Compound  Symmetry  Case  Method  Remark  Result
monoclinic hafnium oxide  -  cobalt interstitial, charge +2, spin 1/2, about Ci symmetry, nucleus: O with 1 Co at 1.87 Å and 3 Hf at 2.14 to 2.19 Å, 1.87 Å from the atom with the most spin, mean of 2 alike  PBEsol on HSE06 geometries  -  a_iso(¹⁷O) -1.60 MHz; ¹⁷O dipolar hyperfine coupling T (A∥ = a_iso + 2T) -3.38 MHz; ¹⁷O quadrupole coupling constant -3.98 MHz; atomic spin population (Voronoi partitioning) 0.003 electrons
HfZrO4  Pc  Al on Zr's site next to a vacancy of O, polar orthorhombic phase, Hf and Zr in alternate (001) planes, charge +2, spin 1/2, on the O site with 2 Hf and 2 Zr at a mean 2.19 Å, about C1 symmetry, nucleus: O with 2 Zr at 2.04 to 2.29 Å and 1 Hf at 2.07 Å, 2.61 Å from the atom with the most spin  r2SCAN on HSE06 geometries  in a test radical the isotropic part was over 25% off the all-electron value  a_iso(¹⁷O) -19.7 MHz; ¹⁷O dipolar hyperfine coupling T (A∥ = a_iso + 2T) -13.5 MHz
beta-Ga2O3  C2/m  Mg on Ga's site, charge 0, spin 1/2, on the Ga site with 6 O at a mean 2.00 Å, about C1 symmetry, nucleus: O with 2 Ga at 1.81 to 1.82 Å and 1 Mg at 1.98 Å, 2.86 Å from the atom with the most spin  HSE06  -  a_iso(¹⁷O) -6.13 MHz; ¹⁷O dipolar hyperfine coupling T (A∥ = a_iso + 2T) -5.85 MHz; ¹⁷O quadrupole coupling constant 5.49 MHz; η_EFG 0.58; atomic spin population (Voronoi partitioning) 0.032 electrons; s-projected spin magnetization within the atom's PAW sphere 0.001 electrons
α-alumina  -  hydrogen–chlorine defect pair (Hᵢ–Cl_O), charge +1, spin 1/2, about C1 symmetry, nucleus: O with 4 Al at 1.86 to 1.98 Å and 1 H at 2.03 Å, 2.03 Å from the atom with the most spin  PBEsol on HSE06 geometries  this charge is never the stable one  a_iso(¹⁷O) -31.7 MHz; ¹⁷O dipolar hyperfine coupling T (A∥ = a_iso + 2T) -9.35 MHz; ¹⁷O quadrupole coupling constant 2.02 MHz; atomic spin population (Voronoi partitioning) 0.054 electrons
α-quartz silica  -  hydrogen–hydrogen defect pair (Hᵢ–Hᵢ), charge -1, spin 1/2, about C2 symmetry, nucleus: O with 2 Si at 1.60 to 1.61 Å, 2.4 Å from the atom with the most spin, mean of 2 alike  DD-PBE0 on HSE06 geometries  this charge is never the stable one  a_iso(¹⁷O) -10.2 MHz; ¹⁷O dipolar hyperfine coupling T (A∥ = a_iso + 2T) -1.41 MHz; ¹⁷O quadrupole coupling constant -5.68 MHz; atomic spin population (Voronoi partitioning) 0.008 electrons
wurtzite zinc oxide  -  copper-for-zinc substitution, charge +1, spin 1, about C1 symmetry, nucleus: O with 1 Cu at 1.88 Å and 3 Zn at 2.00 to 2.05 Å, 1.88 Å from the atom with the most spin  r2SCAN on HSE06 geometries  in a test radical the isotropic part was over 25% off the all-electron value  a_iso(¹⁷O) -19.3 MHz; ¹⁷O dipolar hyperfine coupling T (A∥ = a_iso + 2T) -11.5 MHz
monoclinic ZrO2  P21/c  Fe on Zr's site, charge -1, spin 5/2, about C1 symmetry, nucleus: O with 3 Zr at 2.14 to 2.30 Å and 1 Fe at 2.17 Å, 2.17 Å from the atom with the most spin  DD-PBE0 on HSE06 geometries  -  a_iso(¹⁷O) -8.19 MHz; ¹⁷O dipolar hyperfine coupling T (A∥ = a_iso + 2T) -2.12 MHz; ¹⁷O quadrupole coupling constant -1.25 MHz; atomic spin population (Voronoi partitioning) 0.073 electrons
c-indium oxide  -  oxygen–silicon defect pair (Oᵢ–Si_In), charge 0, spin 1/2, on the In site with 6 O at a mean 2.19 Å, about C1 symmetry, nucleus: O with 1 Si at 1.62 Å and 1 In at 2.47 Å, part of the defect, 2.09 Å from the atom with the most spin  HSE06  this charge is never the stable one  a_iso(¹⁷O) -134 MHz; ¹⁷O dipolar hyperfine coupling T (A∥ = a_iso + 2T) -46.2 MHz; atomic spin population (Voronoi partitioning) 0.276 electrons; s-projected spin magnetization within the atom's PAW sphere 0.018 electrons; l = 1 component of the spin population in the atom's PAW sphere 0.242 electrons